HSE run on Mn-Au-Zn compound MnAu₂Zn (space group No. 225), (110) face, film thickness 8.9 Å finished: net magnetization = 1.18 μB per atom
r2SCAN-L run on NbV₃O₈ (niobium vanadium oxide) (space group No. 12) finished: net magnetization = 0.33 μB per atom